1. Ba2HfO4 in I4/mmm: hybrid DFT (HSE06) V/N 16.7 A^3/atom